First-principles data

TASK predicts that TiZrSnS6 (Cm) (-1.6% biaxial strain in the (001) plane) has a computed E_gap of 1.02 eV. DFT (r2SCAN) predicts that spinel CdIn2O4 (Fd-3m) has a lowest optical-branch frequency at the BZ center (negative for an imaginary mode) of 86.53 cm^-1. DSH predicts that monoclinic RbC2N2Br (C2/m, monoclinic) (-2.25% biaxial (001) strain at constant perpendicular cell length) has a computed E_gap of 9.39 eV. DFT (PBEsol) gives rhombohedral Sn2Pb3S2Se3 (R3m, rhombohedral) (-0.5% biaxial strain parallel to (11-20)) a cell volume per atom of 26.3 Å³/atom. DFT (PBEsol) gives rhombohedral Y3LaSr3O9 (R3, rhombohedral) (lattice parameters set to Ba3LaY3O9 values) (remark: without LO-TO splitting) an ω_max(Γ) of 592 cm^-1. DFT (r2SCAN) predicts that GaAl4As4P (I-4m2) has a formation energy of -0.61 eV atom⁻¹. DFT (r2SCAN) predicts that Cs2TaOBr5 (I4mm) has a formation energy of -1.94 eV atom⁻¹. PET-MAD-S 1.6+D3(BJ) (machine-learned potential) gives orthorhombic GeAsSe (Pnna, orthorhombic) (-3% biaxial strain parallel to (001)) a strain energy per atom of 13.88 meV/atom and a half-trace of the in-plane stress tensor (compression negative) of -3.006 GPa.